[PBEsol] orthorhombic ordered Ta₀.₂₅Nb₀.₇₅N (Imm2), (1 0 0) face, 5.9 Å film: average distance from each atom to its closest neighbor = 2.060 Å, slab thickness d between the centres of the outermost atoms = 4.372 Å, smallest interatomic separation = 1.988 Å
[TPSS] tetragonal ordered Sn₀.₇₅Ge₀.₂₅O (I4mm), sheet, 2 layers: conduction band minimum below the vacuum level = 3.31 eV
[PBE] InAl4As4Sb (Imm2), (010) surface, 8.2 Å film: computed E_g = 0.85 eV
[PBE] NaCl-type CsI, (0 0 1) face, 15.6 Å film: ionization energy = 5.16 eV [observed: CsI (Pm-3m): ionisation energy = 6.45 eV (photoelectric threshold)]
[LDA] MoCoAl10 (R-3), Pt substituting for Co, 1 in 4: N(E) within ~0.4 eV of E_F = 0.465 states/eV per atom
[MACE-MPA-0 (machine-learned potential)] Ge4TeSe3 (R3m): polycrystalline shear modulus in the Voigt-Reuss-Hill approximation = 14.85 GPa, Hill-averaged Young's modulus = 38.92 GPa, single-crystal elastic constant C11 = 70.87 GPa, single-crystal elastic constant C12 = 22.97 GPa, single-crystal elastic constant C13 = 25.26 GPa, single-crystal elastic constant C33 = 35.98 GPa
[HSE06@PBE] Cd2SnO4 (Pbam), (010) surface, 14.9 Å film: computed lowest direct band-gap energy E_dir = 1.928 eV
[PET-OMat-S (machine-learned potential)] monoclinic HfN₄NbTi₂ (C2/m): bulk modulus B = 263 GPa
[r2SCAN] CuGaSe2 (P3m1): N(E) within ~0.4 eV of E_F = 0.168 states/eV per atom
[SevenNet-0 (machine-learned potential)] cubic Mn₆Ni₁₆P₇ (Fm3̄m): ΔH_f = -0.44 eV atom⁻¹
[MACE-MPA-0 (machine-learned potential)] rhombohedral ordered Cd₀.₅Hg₀.₅Se₀.₂₅Te₀.₇₅ (R3m), point defect Te_Hg[0] (next to 3 Se and 1 Te), 32-atom cell, from the pure elements: E_f = 1.10 eV
[PBE] tetragonal GaNO₄ (I4̄), (1 0 0) face, 9.1 Å film (remark: doubtful: it includes the strain energy of another functional's geometry): surface energy γ = -0.40 J m⁻²
[PBEsol] trigonal AlIn₂N₃ (P3m1), point defect Sn_Al (site 2 of 2), 1 in 6: lattice constant a = 3.420 Å, c = 16.70 Å, average bond length at the dopant site (4 nearest neighbors) = 2.183 Å, relative change in volume per atom = 2.361 %
[PBE] orthorhombic ordered W₀.₅Mo₀.₅N (Imm2), (1 0 0) face, 8.5 Å film (remark: doubtful: it includes the strain energy of another functional's geometry): surface energy γ = 1.85 J m⁻²
[PBEsol] Zr2CSn MAX phase (P63/mmc), Ga substituting for Sn, 12.5% Ga: N(E) within ~0.4 eV of E_F = 0.368 states/eV per atom
[PBE] ordered W₀.₅Mo₀.₅Te₂, point defect In_Mo in a sheet, 1 in 6: ΔE_sub = 1.93 eV